First-principles data

We ran r²SCAN on Sc2MgZn2 (No. 127) and found that its permittivity at 633 nm (ε1) is -4.4 and its permittivity at 633 nm (ε2) is 19.